First-principles data

Y2Ta3Ge4 [Pnma]
functional: DFT (r2SCAN)
volume: 18.6 Å³ per atom

BaYRu4As4 [P4/mmm]
functional: DFT (r2SCAN)
volume: 19.5 Å³ per atom

CsRbSn2O3 [R-3m]
functional: hybrid DFT (HSE06)
volume: 25.4 Å³ per atom

SrRh [Pnma]
functional: DFT (r2SCAN)
volume: 27.4 Å³ per atom

Ti16Ge5N12 [P-6m2]
functional: DFT (r2SCAN)
volume: 11.3 Å³ per atom

CuAu2TaTe4 [Pma2]
functional: r2SCAN+rVV10
volume: 28.4 Å³ per atom

Ba3Sr2Sn4O13 [P4/mmm]
functional: r2SCAN+rVV10
volume: 14.2 Å³ per atom

K11CuSi12O12N12 [P1]
functional: r2SCAN+rVV10
volume: 13.3 Å³ per atom